Computed values

ordered Ge0.5Si0.5O2 (space group P2_1, No. 4), ε_biax = +1.5% in the (001) plane, all other strains zero | B3LYP | theoretical smallest direct gap 6.051 eV
rhombohedral Al4C3 (space group R-3m), +3% biaxial strain in the (0001) plane | HSE06 | theoretical smallest direct gap 2.790 eV